Simulation summary

- clean RuAl(110) surface, N atom (in N2; bonded to N, and to Ru of the surface) of reacted N2O (split into N2 (on Ru) and O (on Al and Ru)), adsorbed at an areal density of 1.00/nm²: r²SCAN ΔSCF on r²SCAN+rVV10 geometries (remark: not checked against measurements; other products may be lower) N 1s BE shift vs. N bound to N in N2O(g), with the adsorbate-free surface's work function added -3.44 eV, initial-state component of the N 1s binding-energy shift with respect to N bonded to one other N in the free N2O molecule (vacuum-referenced by adding the adsorbate-free surface's work function) 0.78 eV, core-hole screening component of the N 1s XPS shift relative to N-bonded N in gaseous N2O after adding the work function of the surface without the adsorbate -4.22 eV
- HfO2/SiO2 on Si0.75Ge0.25(001) pseudomorphically strained to Si, Si atom (bonded to 3 Si at 2.33 to 2.38 Å and 1 Ge at 2.43 Å; 3.0 Å into the Si0.75Ge0.25 from the Si0.75Ge0.25/SiO2 interface at the channel's upper face) in a stack: PBEsol ΔSCF on HSE06 geometries (remark: atoms' shifts narrowly missed their lab check; one small model of the interface; the alloy is an ordered stand-in; the frozen core made Si's shifts 12% too large in test molecules) Si 2p CLS vs. mean BE inside Si0.75Ge0.25 0.19 eV, initial-state contribution to the Si 2p core-level shift relative to the mean line inside the Si0.75Ge0.25 0.16 eV, final-state contribution to the Si 2p core-level shift relative to the mean line inside the Si0.75Ge0.25 0.03 eV
- the gas-phase oxidative addition Ru(tmm)(CO)2 + Si2H6 → Ru(SiH3)2(tmm)(CO)2, tmm: trimethylenemethane: transition-state theory with Eckart tunneling on PW6B95-D3(BJ)//ωB97X-D3(BJ) (remark: the same calculation in ωB97M-V missed its lab check on rates; overstated, as the saddle lies below the reactants; may be far slower at low pressure) log10 k_HPL at 100 °C (k in cm³/molecule/s) -11.6, log10 k_HPL at 200 °C (k in cm³/molecule/s) -12.3, log10 k_HPL at 300 °C (k in cm³/molecule/s) -12.7, log10 k_HPL at 400 °C (k in cm³/molecule/s) -13.0
- polar orthorhombic HfO2 doped with 3.12% Ca (cation-site basis) with both compensating (1.56%) and uncompensated (1.56%) vacancies on the O sites, no applied stress, one SQS realization with cell contents Hf31CaO62: r²SCAN+rVV10 average effective coordination number of Ca 5.9, mean bond length of calcium atoms 2.289 Å, average effective coordination number of Hf 6.6, mean bond length of hafnium atoms 2.127 Å, average effective coordination number of O 3.4, mean bond length of oxygen atoms 2.129 Å
- interstitial H in amorphous InGaZnO4 of low density (5.24 g/cm³), 168-atom sample no. 2, Fermi level at the conduction band minimum, against ½H2: HISS (remark: a learned potential made the glass; the activation energy is too high, to judge by measurements) formation plus migration energy for long-range diffusion, from the lowest-energy site, charge state +1 0.77 eV
- gas-phase dissociative electron attachment e⁻ + SiF3(NEtMe) → SiF2(NEtMe)⁻ + F: PBE0-D3(BJ)//ωB97X-D3(BJ) (remark: not checked against measurements) 0 K thermochemical limit for the reaction 5.06 eV
- bare (110) face of tungsten, reaction HfCp(NMe2)3 → Hf(C5H5)(NMe2)2* + NMe2* (HfCp(NMe2)3 = (cyclopentadienyl)tris(dimethylamido)hafnium) at a full inhibitor layer of isopropanol (bound by iPrOH → C3H7O* + ½ H2; 4.0 per nm²), cell footprint 1.48 nm², gas pressure set to 10 Pa: transition-state theory on optB88-vdW//r²SCAN+rVV10 (remark: not checked against measurements; with estimated vibrations) base-10 logarithm of the unimolecular rate constant from the adsorbed state in s⁻¹ at 250 °C -22.4
- bare Cu(111), I atom (bonded to 3 Cu of the surface; one of 3 alike) of reacted SiI4 (split into ISi (on Cu) and 3 × I (on Cu)), coverage 1.14 per nm²: PBEsol ΔSCF on r²SCAN+rVV10 geometries (remark: not checked against measurements; other products may be lower) BE(I 3d5/2) + Φ(adsorbate-free surface) − BE(I 3d5/2, I bonded to Si in SiI4 gas) -2.21 eV
- amorphous Si3N4 with 4.3 NH2 and 4.3 NH per 100 Å² of surface, reaction NH2* + HexSH → C6H13S* + NH3 (HexSH = hexanethiol), cell footprint 1.16 nm²: r²SCAN+rVV10 (remark: not checked against measurements; its edge-sharing tetrahedra may be unusually reactive; one patch of a glass that a learned potential made; the gaseous product is hardly bound there; the slab has a lower form) reaction energy to the adsorbed products, relative to the separated reactants -0.13 eV
- amorphous SiO2 with 4.1 OH/nm², reaction O-[C5H13O2Si]* + Hf(MeCp)2Me(OMe) → O-Hf(MeCp)2(OMe)* + [C5H13O2Si]Me (Hf(MeCp)2Me(OMe) = methoxo(methyl)bis(methylcyclopentadienyl)hafnium) at a full inhibitor layer of trimethoxy(propyl)silane (bound by Si(nPr)(OMe)3 + H* → SiC5H13O2* + CH4O; 2.8 per nm²), less one molecule per cell,, cell footprint 1.45 nm²: optB88-vdW//r²SCAN+rVV10 (remark: not checked against measurements; a spectator ligand has slipped on or left its metal; one patch of a glass that a learned potential made; the slab has a lower form) reaction energy to the adsorbed products, relative to the separated reactants -0.11 eV
- freestanding (100)-oriented monoclinic HfO2 (P21/c) thin film with a thickness of 6 cation layers, adsorbate density 1 HCl/27 Å² on each face: r²SCAN+rVV10 (remark: the same calculation in HSE06 missed its lab check; sensitive to the arrangement of H; the k-mesh can miss a band edge) bulk-referenced ionization potential (average of the two surfaces) 8.71 eV
- W/o-HfO2/W stack in short circuit ((001)-oriented Pca2_1 film, (110)-oriented metal), 6 cation planes thick, bcc W strained to fit the film, abrupt single-domain model, polarization counted from cubic fluorite, planes counted from the interface that the polarization points away from: r²SCAN+rVV10 (remark: not checked against measurements) layer-averaged cation Bader charge (cation layer 1) 2.44 e, layer-averaged cation Bader charge (cation layer 2) 2.65 e, layer-averaged cation Bader charge (cation layer 3) 2.66 e, layer-averaged cation Bader charge (cation layer 4) 2.66 e, layer-averaged cation Bader charge (cation layer 5) 2.65 e, layer-averaged cation Bader charge (cation layer 6) 2.28 e
- Ru2Al3 (I4/mmm), Os2Al3-type structure, in tension along [100], other stresses relaxed: GGA-PBEsol (remark: the same calculation in r2SCAN missed its lab check) theoretical tensile strength, taken at the first true-stress peak 20.6 GPa
- SiI4/Ge(100)-p(2×2), clean surface with buckled dimers, coverage 0.78 per nm², reacted: split into SiI2 (on Ge) and 2 × I (on Ge), 2 I-Si bonds opened: r²SCAN+rVV10 (remark: this method missed its lab check; other products may be lower) reactive adsorption energy from the gas (negative if exothermic) -2.93 eV
- Si(001)-(2×1) with no spectator adsorbates around the reaction site, reaction C(CH3)3* → H* + CH2C(CH3)2(g) (β-hydride elimination; the group's β H atom goes to a surface Si atom that is two bonds from its site) at the two atoms of one dimer (Si-C(CH3)3 and Si-H), cell cross-section 2.36 nm² parallel to the surface: RPBE//r²SCAN+rVV10 (remark: not checked against measurements; a state with two lone dangling bonds may have a lower, spin-polarized form) reaction energy ΔEr to the isolated products 0.99 eV, reaction energy to the adsorbed products, before desorption 0.78 eV, desorption energy E_des (gaseous product) 0.21 eV
- a-Ga-Zn-O (cation ratio Ga:Zn = 1:5), O atom (bonded to 4 Zn; 3.57 Å from the defect) (the lower in coupling of 2 such) at an O vacancy holding one H (charge -1; as H on metal; the missing O was bonded to 4 Zn; nearest metals Zn at 1.4 Å, Zn at 1.6 Å, Zn at 1.8 Å, Zn at 2.2 Å and Zn at 3.6 Å): r²SCAN (remark: such values missed their lab check; a learned potential made the glass; metals trap two of the electrons, and in HSE06 such forms are almost never as stable as charge +1) nuclear quadrupole coupling constant C_Q of ¹⁷O -3.01 MHz, electric field gradient asymmetry parameter 0.56